DFT results

r²SCAN run on Y3Mg3AgZn2 [P-62m] finished: wavelength (dip in reflectance) = 490 nm, reflectance (dip in reflectance) = 54 %
r²SCAN run on RuY2 [I4/mcm] finished: wavelength (dip in reflectance) = 650 nm, reflectance (dip in reflectance) = 48 %
r²SCAN run on D019 Ir3W [P63/mmc] finished: wavelength (dip in reflectance) = 610 nm, reflectance (dip in reflectance) = 54 %
r²SCAN run on CaAl6 [P4/nbm] finished: wavelength (dip in reflectance) = 710 nm, reflectance (dip in reflectance) = 62 %
r²SCAN run on GaZnRh2Sc4 [R-3m] finished: wavelength (dip in reflectance) = 530 nm, reflectance (dip in reflectance) = 28 %
r²SCAN run on Ga3InLa2 [Fmmm] finished: wavelength (dip in reflectance) = 510 nm, reflectance (dip in reflectance) = 43 %
r²SCAN run on Al3NiZr3Ge2 [P-62m] finished: wavelength (dip in reflectance) = 520 nm, reflectance (dip in reflectance) = 46 %
r²SCAN run on ZnKRb2F6 [I4/m] finished: wavelength (dip in reflectance) = 740 nm, reflectance (dip in reflectance) = 1 %
r²SCAN run on Au2Ti5C3 [R-3m] finished: wavelength (dip in reflectance) = 650 nm, reflectance (dip in reflectance) = 46 %
r²SCAN run on AuYSi [P-6m2] finished: wavelength (dip in reflectance) = 470 nm, reflectance (dip in reflectance) = 23 %
r²SCAN run on Nd2Ru3Ge5 [Ibam] finished: wavelength (dip in reflectance) = 450 nm, reflectance (dip in reflectance) = 41 %
r²SCAN run on Ga2AgCa3 [P4/mmm] finished: wavelength (dip in reflectance) = 410 nm, reflectance (dip in reflectance) = 47 %
r²SCAN run on InAg3Ba2Ge4 [P-4m2] finished: wavelength (dip in reflectance) = 670 nm, reflectance (dip in reflectance) = 43 %
r²SCAN run on Ni5Mo [P-62m] finished: wavelength (dip in reflectance) = 670 nm, reflectance (dip in reflectance) = 59 %
r²SCAN run on GaTaPt2 [P63/mmc] finished: wavelength (dip in reflectance) = 680 nm, reflectance (dip in reflectance) = 39 %
r²SCAN+rVV10 run on HgSbAs [R3m] finished: wavelength (dip in reflectance) = 400 nm, reflectance (dip in reflectance) = 51 %
r²SCAN run on Sn2PdNiLa [P4/nmm] finished: wavelength (dip in reflectance) = 460 nm, reflectance (dip in reflectance) = 37 %
r²SCAN run on ZnAu2La3 [Cmmm] finished: wavelength (dip in reflectance) = 720 nm, reflectance (dip in reflectance) = 57 %
r²SCAN run on Al9NiCa [P63/mmc] finished: wavelength (dip in reflectance) = 720 nm, reflectance (dip in reflectance) = 67 %
r²SCAN+rVV10 run on La4SnAs2S [P2/m] finished: wavelength (dip in reflectance) = 630 nm, reflectance (dip in reflectance) = 31 %
r²SCAN run on In4RhMg3 [I4/mmm] finished: wavelength (dip in reflectance) = 480 nm, reflectance (dip in reflectance) = 65 %
r²SCAN run on Ga3MgLa4 [P4/mmm] finished: wavelength (dip in reflectance) = 610 nm, reflectance (dip in reflectance) = 57 %
r²SCAN run on AlZn2Mo [P4/mmm] finished: wavelength (dip in reflectance) = 500 nm, reflectance (dip in reflectance) = 38 %
r²SCAN run on Sn3AlPd4Y2 [P-4m2] finished: wavelength (dip in reflectance) = 390 nm, reflectance (dip in reflectance) = 36 %
r²SCAN run on Al5Zn4Ag [C2/m] finished: wavelength (dip in reflectance) = 560 nm, reflectance (dip in reflectance) = 74 %
r²SCAN run on Zn4MgLa2Ge3 [P-4m2] finished: wavelength (dip in reflectance) = 650 nm, reflectance (dip in reflectance) = 51 %
r²SCAN+rVV10 run on BiGaBa2P [P21/m] finished: wavelength (dip in reflectance) = 610 nm, reflectance (dip in reflectance) = 29 %
r²SCAN run on Al2Ru2YB [P4/mmm] finished: wavelength (dip in reflectance) = 480 nm, reflectance (dip in reflectance) = 32 %
r²SCAN run on Al4PdEuSi2 [P4/mmm] finished: wavelength (dip in reflectance) = 580 nm, reflectance (dip in reflectance) = 51 %
r²SCAN run on Pd2SrAs2 [I4/mmm] finished: wavelength (dip in reflectance) = 580 nm, reflectance (dip in reflectance) = 41 %
r²SCAN run on Ba2NiSi3 [P-62m] finished: wavelength (dip in reflectance) = 600 nm, reflectance (dip in reflectance) = 32 %
r²SCAN run on ZrHf2CaN4 [Imma] finished: wavelength (dip in reflectance) = 480 nm, reflectance (dip in reflectance) = 4 %